Task: estimate the r2SCAN meta-GGA result for a (0001) slab of Sr₂(CN₂)F₂ (P3̄m1).
Answer: E_surf 0.4 J/m²

Task: estimate the r2SCAN meta-GGA result for a (100) slab of TiFeNi₁₄ (P4/mmm).
Answer: E_surf 2.5 J/m²

Q: What does r2SCAN meta-GGA give for a (021) slab of Cs₂CoF₅ (Cmmm)?
A: The E_surf is 0.3 J/m².

Q: What does r2SCAN meta-GGA give for a (112) slab of La₂Ni₂Ge (Immm) (no spin)?
A: The E_surf is 1.0 J/m².

Task: estimate the r2SCAN meta-GGA result for a (011̄2) slab of BaGdZn₂Ge₂ (P3̄m1).
Answer: E_surf 0.8 J/m²

Task: estimate the r2SCAN meta-GGA result for the (100) surface of murdochite-type Ni6MnO8 (Fm-3m).
Answer: E_surf 1.2 J/m²

Q: What does r2SCAN meta-GGA give for the (120) surface of AlSI (Pca21)?
A: The E_surf is 0.1 J/m².

Q: What does r2SCAN meta-GGA give for a (411) slab of quadruple perovskite EuCu₃Fe₄O₁₂?
A: The E_surf is 1.4 J/m².

Q: What does r2SCAN meta-GGA give for the (100) surface of Fe5Co4 (I4/mmm)?
A: The E_surf is 2.9 J/m².

Q: What does r2SCAN meta-GGA give for the (111) surface of Mn5Co3 (P4/mmm)?
A: The E_surf is 2.3 J/m².

Q: What does r2SCAN+rVV10 give for a (110) slab of NaAlTe₂ (I4/mcm) (remark: may be polar)?
A: The E_surf is 0.8 J/m².

Task: estimate the r2SCAN meta-GGA result for the (103) surface of TaCu3 (P4/mmm).
Answer: E_surf 2.0 J/m²